DFT results

HSE06 ΔSCF on r2SCAN+rVV10 geometries predicts that a surface C atom (bonded to 3 H, and to N of the adsorbate; 1.9 Å above the adsorbate-free surface's top heavy atom) beside reacted N2O (turned into CH3N2O (with CH3 from the slab, on Si)) on CH3-capped (101) facet of SiO2 in the α-cristobalite phase with 4.9 Si–CH3 bonds per nm² (adsorbed at an areal density of 0.61/nm²) (remark: its lab check passed, but had no case like this; other products may be lower) has an E_B(C 1s) (adsorbate-free surface E_vac = 0, calibrated to one experimental line) of 291.28 eV.